Cu2InAlTe2Se2 (C2) / r²SCAN+rVV10 / energy of formation -0.5 eV per atom